DFT results

B monomer on Au(100) by transition-state theory on PBEsol (remark: the same calculation in r2SCAN+rVV10 missed its lab check on barriers; the saddle lies beneath the surface; the prefactor is assumed, and may be tenfold off) → site-to-site jump frequency per path along the easiest direction at 25 °C 0.0016 s⁻¹, site-to-site jump frequency per path along the easiest direction at 100 °C 2.7 s⁻¹, site-to-site jump frequency per path along the easiest direction at 250 °C 14000 s⁻¹, site-to-site jump frequency per path along the easiest direction at 400 °C 1.7e+06 s⁻¹
amorphous oxide with a metal composition of In:Ga:Zn = 1:2:1, Zn atom (bonded to 4 O and 1 H; to 4 O without the defect; 2.20 Å from the defect) at an O vacancy holding two H (charge 0; as two H on metals; the missing O was bonded to 2 Ga and 1 Zn; nearest metals Ga at 1.7 Å, Zn at 2.6 Å, Ga at 2.6 Å, Ga at 3.1 Å and Ga at 3.1 Å) by HSE06 on r2SCAN geometries (remark: such values missed their lab check; a learned potential made the glass; includes a lasting rearrangement of the glass; the sign means little, as η is near 1) → zinc-67 quadrupolar coupling C_Q -35.1 MHz
diamond(100)-(2×1), with one H on each dimer atom, after replacing 7.9 H per nm² by F, reaction H(surface) + 1/2 F2(g) → F(surface) + 1/2 H2(g), in-plane supercell area: 1.01 nm2 by HSE06//r2SCAN+rVV10 (remark: r2SCAN+rVV10 missed its lab check on metals) → average reaction energy from zero to this coverage -1.98 eV
HfO2(001) (monoclinic, fluorinated, bridging F: 7.6 nm⁻²), C atom (bonded to 3 H and C; one of 2 alike) of intact adsorbed iPrOH, surface coverage 0.95 nm⁻² by r2SCAN ΔSCF on r2SCAN+rVV10 geometries (remark: not checked against measurements; one of several forms of this termination; the surface is metastable, as it has a lower form) → core-level C 1s binding-energy shift relative to C bonded to 3 H and C in gaseous iPrOH, a mean over 2 such atoms -0.10 eV, initial-state part of the C 1s shift (relative to C bonded to 3 H and C in gaseous iPrOH, a mean over 2 such atoms) 0.88 eV, final-state (screening) part of the C 1s shift (relative to C bonded to 3 H and C in gaseous iPrOH, a mean over 2 such atoms) -0.98 eV
Si–O bond scission by water in the low-k SiOCH cluster model Si(CH3)F2–OSiH3 under aqueous conditions, neat H₂O, 3 added explicit H₂O, associative route other than the lowest-lying one located by r2SCAN-D4/SMD//B3LYP-D4 (remark: this method missed its lab check) → ΔG‡ at 25 °C (maximum rise in G from the reactants or any prior minimum) 62.8 kJ/mol
(CH3)2NNH2(ads) → CH3N(CH2)NH2(ads) + H(ads) on MeCp-covered Ir(111) (1.9 MeCp/nm²), periodic surface cell of 1.61 square nanometres by rev-vdW-DF2 (remark: this method missed its lab check on clean surfaces' barriers; the clean surface's cell may differ in width) → transition-state energy relative to that on the clean surface, both referenced to the gas phase 0.58 eV
reaction MoCp(NO)* → Mo(Cp)* + NO* on Mo(111) by rev-vdW-DF2 (remark: this method puts whole depositions too far uphill) → reaction energy relative to isolated adsorbed species, without coadsorbate interactions -0.72 eV
zincite (zinc(II) oxide), technetium at the zinc position, charge +3, spin 1, about C3v symmetry, nucleus: O with 3 Zn at 1.97 Å and 1 Tc at 2.11 Å, 2.11 Å from the atom with the most spin by HSE06 → isotropic hyperfine interaction with the oxygen-17 nucleus 3.13 MHz, ¹⁷O anisotropic HFCC A_aniso (A∥ = A_iso + 2A_aniso) 1.22 MHz, oxygen-17 quadrupole coupling constant (QCC) -1.07 MHz, quadrupolar asymmetry parameter η_Q 0.00, Voronoi spin population of the atom 0.018 electrons, s contribution to the site's PAW-sphere spin magnetisation -0.001 electrons